Computed values

Within PBEsol, a (112̄0) slab of Cd₂AsBr (P3m1, #156) (6.7 Å film) (remark: doubtful: it includes the strain energy of another functional's geometry) is found to have a surface energy σ of 0.26 J/m2.